We ran DFT (PBEsol) on Ca₄PBiBrCl in P2/m (remark: doubtful: the cell and its end members may not have kept one structure) and found that its E_mix (ref. Ca₄PBiBr₂ and Ca₄PBiCl₂, both P2/m) is 10.99 meV/atom.